{"compound": "hydroxylated α-cristobalite SiO2(101) (single silanols, 4.9 OH/nm²)", "system": "reaction O-AlMeCl* + H2O2 → O-AlCl(OMe)* + H2O (oxidant's insertion; following O-H* + AlMe2Cl → O-AlMeCl* + CH4; the grafted Al is bonded to one O and one OH of the surface), 1.63 nm² cell", "method": "transition-state theory on rev-vdW-DF2//r²SCAN+rVV10", "remark": "not checked against measurements; a higher saddle may lie on the way", "log_10 r for barrier crossing from the gas phase (r in s⁻¹ per unoccupied site, p = 1 Torr, T = 100 °C)": -1.8, "log_10 r for barrier crossing from the gas phase (r in s⁻¹ per unoccupied site, p = 1 Torr, T = 200 °C)": -1.2, "log_10 r for barrier crossing from the gas phase (r in s⁻¹ per unoccupied site, p = 1 Torr, T = 300 °C)": -0.7, "log_10 r for barrier crossing from the gas phase (r in s⁻¹ per unoccupied site, p = 1 Torr, T = 400 °C)": -0.4, "lg(k/s⁻¹) for passage over the barrier from the adsorbed state at 100 °C": -0.8, "lg(k/s⁻¹) for passage over the barrier from the adsorbed state at 200 °C": 2.1}